Simulation summary

HSE06 predicts that a Ga vacancy near the SiO2/GaN(1-100) interface (3.4 Å into the GaN from interface 2, at a site bonded to 4 N) (remark: one site in one model; a metastable level; the defect moves or rebonds away from this site; a broken-symmetry spin state; this method missed its lab check) has a thermodynamic charge-state transition energy (+2/+1) from the valence band top of GaN of 1.10 eV, a thermodynamic transition level (+2/+1), energy below the conduction band edge of GaN of 2.11 eV, a Fermi level above the amorphous SiO2 VBM at which charge states +2 and +1 have equal formation energy of 2.37 eV and an E_CBM(a-SiO2) − ε(+2/+1) of 5.10 eV. r2SCAN gives C on Ga's site with added H near the interface of Al2O3 on GaN(0001) (1.3 Å into the GaN from interface 1, the Ga face, (0001), of GaN against Al2O3) (remark: one site in one model; one charge is only metastable; the same calculation in HSE06 missed its lab check) a thermodynamic charge-state transition energy (0/-1) from the valence band top of GaN of 3.16 eV. HISS gives H_i near the Al2SiO5/GaN(0001) interface (2.4 Å into the GaN from interface 2, the N face, (000-1), of GaN against Al2SiO5, bonded to 1 Ga + 1 N at charge +1, bonded to 2 Ga at charge -1) (remark: one site in one model; the same calculation in HSE06 missed its lab check) a thermodynamic charge-state transition energy (+1/-1) from the valence band top of GaN of 3.76 eV. HSE06 predicts that O_i near the HfO2/GaN(0001) interface (4.4 Å into the amorphous HfO2 from interface 2, the N face, (000-1), of GaN against HfO2, bonded to 3 Hf + 1 O at charge 0, bonded to 4 Hf at charge -2) (remark: one site in one model; a metastable level; includes a wider rearrangement of the stack; not converged with the cell's size; this method missed its lab check) has a thermodynamic charge-state transition energy (0/-1) from the valence band top of GaN of 1.40 eV, a thermodynamic transition level (0/-1), energy below the conduction band edge of GaN of 1.81 eV, a Fermi level above the amorphous HfO2 VBM at which charge states 0 and -1 have equal formation energy of 2.30 eV and an E_CBM(a-HfO2) − ε(0/-1) of 3.26 eV. HISS gives a N_3≡Mg configuration, Mg substituting for the dangling-bond Ga, near the interface of Si3N4 on the polar GaN faces (0.6 Å into the GaN from interface 1, the Ga face, (0001), of GaN against Si3N4) (remark: one site in one model; a metastable level in HSE06; the same calculation in HSE06 missed its lab check) a thermodynamic charge-state transition energy (0/-1) from the valence band top of GaN of 4.02 eV. r2SCAN gives a missing aluminum atom near the interface of Al0.25Ga0.75N coherently grown on GaN(0001) (6.1 Å into the Al0.25Ga0.75N from interface 2, the N face, (000-1), of GaN against Al0.25Ga0.75N, at a site bonded to 4 N) (remark: one site in one model; one charge is only metastable; the defect moves or rebonds away from this site; a broken-symmetry spin state; the same calculation in HSE06 missed its lab check) a thermodynamic charge-state transition energy (+2/+1) from the valence band top of GaN of -0.06 eV.